{"formula": "Bi2Pd6Te", "sg": "Immm", "xc": "r²SCAN", "bare intraband plasma frequency ħω_p [eV]": 4.08, "minimum principal-axis bare plasma energy ħω_p,min [eV]": 3.41, "lowest plasmon excitation energy [eV]": 13.64, "solar energy absorption of an opaque layer [%]": 42, "T_lum (film thickness 10 nm) [%]": 29, "hyperbolic bandwidth [eV]": 0.00}
{"formula": "CuPtTa", "sg": "Imm2", "xc": "r²SCAN", "bare intraband plasma frequency ħω_p [eV]": 5.34, "minimum principal-axis bare plasma energy ħω_p,min [eV]": 3.28, "lowest plasmon excitation energy [eV]": 13.98, "solar energy absorption of an opaque layer [%]": 44, "T_lum (film thickness 10 nm) [%]": 25, "hyperbolic bandwidth [eV]": 0.11}
{"formula": "Al2Pd2Mg", "sg": "P4/mbm", "xc": "r²SCAN", "bare intraband plasma frequency ħω_p [eV]": 5.24, "minimum principal-axis bare plasma energy ħω_p,min [eV]": 5.14, "lowest plasmon excitation energy [eV]": 14.17, "plasmonic quality factor −ε1/ε2 at 633 nm": 0.35, "solar energy absorption of an opaque layer [%]": 38, "T_lum (film thickness 10 nm) [%]": 29}
{"formula": "Pt2SbTe2", "sg": "P63/mmc", "xc": "r²SCAN+rVV10", "bare intraband plasma frequency ħω_p [eV]": 3.73, "minimum principal-axis bare plasma energy ħω_p,min [eV]": 3.50, "lowest plasmon excitation energy [eV]": 18.84, "plasmonic quality factor −ε1/ε2 at 633 nm": 0.03, "solar energy absorption of an opaque layer [%]": 39, "T_lum (film thickness 10 nm) [%]": 22}
{"formula": "Rh4Ti3Sc", "sg": "P4/mmm", "xc": "r²SCAN", "bare intraband plasma frequency ħω_p [eV]": 4.99, "minimum principal-axis bare plasma energy ħω_p,min [eV]": 4.31, "lowest plasmon excitation energy [eV]": 11.59, "solar energy absorption of an opaque layer [%]": 43, "T_lum (film thickness 10 nm) [%]": 30, "hyperbolic bandwidth [eV]": 0.00}
{"formula": "Ge2AsS2", "sg": "C2/m", "xc": "r²SCAN+rVV10", "bare intraband plasma frequency ħω_p [eV]": 2.45, "minimum principal-axis bare plasma energy ħω_p,min [eV]": 0.45, "lowest plasmon excitation energy [eV]": 18.13, "solar energy absorption of an opaque layer [%]": 67, "T_lum (film thickness 10 nm) [%]": 54, "hyperbolic bandwidth [eV]": 0.34}
{"formula": "CaYNi2In4", "sg": "Amm2", "xc": "r²SCAN", "bare intraband plasma frequency ħω_p [eV]": 3.98, "minimum principal-axis bare plasma energy ħω_p,min [eV]": 3.72, "lowest plasmon excitation energy [eV]": 12.32, "plasmonic quality factor −ε1/ε2 at 633 nm": 0.02, "solar energy absorption of an opaque layer [%]": 43, "T_lum (film thickness 10 nm) [%]": 25}
{"formula": "Zn3Al13", "sg": "Amm2", "xc": "r²SCAN", "bare intraband plasma frequency ħω_p [eV]": 9.95, "minimum principal-axis bare plasma energy ħω_p,min [eV]": 9.86, "lowest plasmon excitation energy [eV]": 15.76, "plasmonic quality factor −ε1/ε2 at 633 nm": 1.3, "solar energy absorption of an opaque layer [%]": 10, "T_lum (film thickness 10 nm) [%]": 7}
{"formula": "Ga8RhZr2", "sg": "P4/mmm", "xc": "r²SCAN", "bare intraband plasma frequency ħω_p [eV]": 5.32, "minimum principal-axis bare plasma energy ħω_p,min [eV]": 3.81, "lowest plasmon excitation energy [eV]": 15.17, "plasmonic quality factor −ε1/ε2 at 633 nm": 0.04, "solar energy absorption of an opaque layer [%]": 37, "T_lum (film thickness 10 nm) [%]": 21}
{"formula": "ScCo4P2", "sg": "P42/mnm", "xc": "r²SCAN", "bare intraband plasma frequency ħω_p [eV]": 2.23, "minimum principal-axis bare plasma energy ħω_p,min [eV]": 1.78, "lowest plasmon excitation energy [eV]": 19.77, "plasmonic quality factor −ε1/ε2 at 633 nm": 0.16, "solar energy absorption of an opaque layer [%]": 42, "T_lum (film thickness 10 nm) [%]": 25}
{"formula": "AlIn2Y2", "sg": "C2/m", "xc": "r²SCAN", "bare intraband plasma frequency ħω_p [eV]": 2.94, "minimum principal-axis bare plasma energy ħω_p,min [eV]": 2.54, "lowest plasmon excitation energy [eV]": 12.71, "solar energy absorption of an opaque layer [%]": 46, "T_lum (film thickness 10 nm) [%]": 26, "hyperbolic bandwidth [eV]": 0.00}
{"formula": "Ru2CoV", "sg": "P4/mmm", "xc": "r²SCAN", "bare intraband plasma frequency ħω_p [eV]": 5.53, "minimum principal-axis bare plasma energy ħω_p,min [eV]": 4.82, "lowest plasmon excitation energy [eV]": 11.95, "plasmonic quality factor −ε1/ε2 at 633 nm": 0.20, "solar energy absorption of an opaque layer [%]": 28, "T_lum (film thickness 10 nm) [%]": 7}